Calculated properties

formula; space group; theory; average high-frequency dielectric constant; isotropically averaged refractive index n(λ → ∞)
K6F4BrCl; C2/m, monoclinic; DFT-PBEsol; 2.200; 1.483